Within SCAN, HgZnS2 (Cm, monoclinic) (+3% [010] uniaxial strain) is found to have a mean electron mass of 0.10 m_e.

Within WC, Fe8Co7Ni (P4/mmm) (+1% biaxial strain in the (001) plane) is found to have a calculated band gap of 0.00 eV.

rock salt lanthanum monotelluride (Fm-3m, cubic) ((110) biaxial strain, ε = -0.75%) was studied in WC, where its density of states within about 0.2 eV of the Fermi level equals 0.662 states/eV per atom, its mean Fermi velocity equals 6.843 10⁵ m/s, its energy relative to the unstrained cell equals 0.979 meV/atom and its mean in-plane stress, positive in tension equals -0.738 GPa.

Within PET-OMAD-S+D3(BJ) (machine-learned potential), Cd2Zn3Se4Te (Imm2) (+1.5% biaxial strain in the (001) plane) is found to have an energy relative to the unstrained cell of 1.890 meV/atom and a mean in-plane stress, positive in tension of 0.808 GPa.

hafnium silicate (I-4m2, tetragonal) ((001) biaxial strain, ε = -0.75%) was studied in GW (G0W0@PBE), where its calculated band gap equals 6.20 eV. In experiments on unstrained HfSiO4 (amorphous), the band gap is 6.0 eV.

HfZrO4 (P21/m) (+2.25% shear strain between [001] and [010]) was studied in PBE, where its mean electron mass equals 0.90 m_e.

Within PET-MAD-S 1.6+D3(BJ) (machine-learned potential), Sn3TiS4Se4 (P3m1, trigonal) is found to have a shear modulus (Hill average) of 21.06 GPa, a Young's modulus (Hill average) of 53.26 GPa, an elastic constant C11 of 119.1 GPa, an elastic constant C12 of 37.54 GPa, an elastic constant C13 of 13.40 GPa and an elastic constant C33 of 36.71 GPa.

Within PBEsol, CSi7 (P3m1) is found to have a density of states within about 0.2 eV of the Fermi level of 0.109 states/eV per atom.

trinickel silicide (Pm-3m, cubic) ((001) biaxial strain, ε = +1%) was studied in AM05, where its calculated band gap equals 0.00 eV. Experimentally, unstrained Ni3Si (Pm-3m) has a band gap of 0 eV (metallic, no gap).

Au3Na5O4 (I4/mmm, tetragonal) was studied in PBE, where its density equals 6.504 g/cm³, its mean distance to the nearest neighbour equals 2.180 Å, its lattice constant a equals 6.911 Å, its lattice constant c equals 8.231 Å and its mean distance from the Au site to its 2 nearest neighbours equals 2.044 Å.

Fe3RuPtNi (P3m1, trigonal) was studied in LDA (remark: not the ground state), where its density equals 12.30 g/cm³, its mean distance to the nearest neighbour equals 2.380 Å, its lattice constant a equals 4.023 Å, its lattice constant c equals 5.032 Å and its mean distance from the Ru site to its 11 nearest neighbours equals 2.536 Å.

Ta4Nb2N3 (Cm, monoclinic) ((001) biaxial strain, ε = -1%) was studied in r²SCAN, where its calculated band gap equals 0.00 eV.